Calculated properties

Task: estimate the DFT-LDA result for L1₂-ordered AgPd3 (remark: doubtful).
Answer: energy of mixing from Ag and Pd in the Fm-3m structure -13.68 meV/atom